Simulation summary

We ran HSE06 hybrid DFT on LiCa4GaAs4 (space group P21) and found that its calculated band gap is 1.69 eV.
We ran HSE06 hybrid DFT on Be3CoS4 (space group Pmn21) and found that its calculated band gap is 3.42 eV.
When OsAs2P2 (space group P21/c) is calculated with HSE06 hybrid DFT, the calculated band gap is 0.82 eV.
We ran HSE06 hybrid DFT on LiTaW3Si8N16 (space group R3m) and found that its calculated band gap is 2.40 eV.